P2 Se1 Te2 (No. 166) (at the lattice parameters of Te₂As₂Se) was studied in HSE06+D3, where its theoretical band gap E_g equals 0.4 eV.
As measured, unstrained CaO (Fm-3m) has a band gap of 6.9 eV (direct, optical). rock-salt quicklime (biaxially strained by -1% in the (110) plane) was studied in BLYP+D3, where its theoretical band gap E_g equals 3.7 eV.
Within HSE06, ScMgAl (Imma) is found to have a theoretical band gap E_g of 0.0 eV.
Within HISS+SOC, La2Rh3Au (R-3m) is found to have a theoretical band gap E_g of 0.0 eV.
Within PBEsol, K2ScSbS4 (P2/m) is found to have a theoretical band gap E_g of 1.4 eV.
RbKZnO₂ (rubidium potassium zinc oxide) (No. 107) was studied in HSE06, where its theoretical band gap E_g equals 3.4 eV.
Nb₅Ge (niobium germanide) (No. 65) was studied in LDA, where its theoretical band gap E_g equals 0.0 eV.
RbLiHgTe₂ (rubidium lithium mercury telluride) (No. 119) was studied in revM11, where its theoretical band gap E_g equals 5.2 eV.
intermetallic MnFe₂Co₃ (No. 123) ((110) in-plane biaxial strain of +2.4%, no out-of-plane cell relaxation) was studied in HISS, where its theoretical band gap E_g equals 0.0 eV.
Al1 Cd1 Ga1 S1 Se3 (No. 1) (biaxially strained by -2% in the (001) plane) was studied in TM (remark: doubtful: the cell isn't fully relaxed), where its theoretical band gap E_g equals 2.3 eV.
As measured, TiRh3 (Pm-3m) has a band gap of 0 eV (a metal, no gap). Within BLYP, L12 TiRh₃ is found to have a theoretical band gap E_g of 0.0 eV.
Ca₂SnSe₃ (calcium tin selenide) (No. 164) was studied in HSE06, where its theoretical band gap E_g equals 1.9 eV.